Calculated properties

r²SCAN predicts that an In atom (bonded to 5 O; 2.96 Å from the defect) at interstitial H (charge -1; as H on metal; nearest metals Zn at 1.7 Å, Zn at 1.7 Å, Ga at 2.2 Å, In at 2.8 Å and In at 3.0 Å) in a-InGaZnO4 (remark: such values missed their lab check, which had only other elements; a learned potential made the glass; usually not the lowest form at this charge) has a C_Q(¹¹⁵In) of 172 MHz and a quadrupolar asymmetry parameter η_Q of 0.75.